{"formula": "As dangling bond (backed by two Ga and one As) with added NH2 near the interface of Al2O3 on As-terminated GaAs(001)", "case": "1.2 Å deep in GaAs, measured from interface 2, its As-terminated (001) bottom face adjoining Al2O3", "xc": "DFT (r2SCAN)", "remark": "one site in one model; shallow levels aren't counted; a lower structure may be missing; the passivant also bonds to other atoms", "thermodynamically stable charge state for all Fermi levels in the GaAs gap [e]": 0.00}